Calculated properties

| crystal | symmetry | system | theory | result |
|---|---|---|---|---|
| ordered In0.4Al0.6P0.6Sb0.4 | R3m, #160 | cell parameters taken from Ga2Al3P3Sb2 | r2SCAN meta-GGA | near-Fermi-level density of states (DOS, window half-width ≈ 0.2 eV) 0.059 states/eV per atom |
| Rb2CuAgZn2Se4 | C2/m, #12 | [100] axis strained uniaxially by -2.4% | r2SCAN meta-GGA | lattice constant a 13.62 Å; length of lattice vector b 6.089 Å; unit cell dimension c 6.425 Å; density 4.918 g/cc; mean nearest-neighbour distance 2.628 Å; shortest Rb nearest-neighbour distance 3.530 Å |
| RbBa2AgBr6 | R3 | - | DFT (PBEsol) | lowest optical phonon frequency at Γ (imaginary shown as negative) 32.61 1/cm; ε_∞ (isotropic average) 3.218; long-wavelength refractive index n_∞ averaged over polarisation directions 1.794; birefringence Δn (n_e − n_o) -0.016 |
| Ni3In2Se2 | R-3m, #166 | -0.75% (11-20) biaxial strain | PET-OMAD-S (machine-learned potential) | lowest optical phonon frequency at Γ (imaginary shown as negative) 81.32 1/cm |